{"compound": "the hcp Ru(0001) / Y-terminated CrB-type YSi(010) junction", "system": "listed from the bottom up, matched at 16:6 surface cells, strained by up to 1.4%, each crystal's close-packed rows turned from the last one's by 23°", "method": "GGA-PBEsol", "remark": "the same calculation in r2SCAN missed its lab check; an idealized interface", "work of adhesion (between the lower Ru and the upper YSi) [J/m²]": 2.67}
{"compound": "Si on Ta's site in amorphous Ta4N5", "system": "mean over sites", "method": "r²SCAN", "remark": "a learned potential made the glass", "Bader charge of Si [e]": 2.39, "Bader volume of Si [Å³]": 6.6, "magnetic moment of Si [μB]": 0.0, "distance from Si to its nearest atom [Å]": 1.73}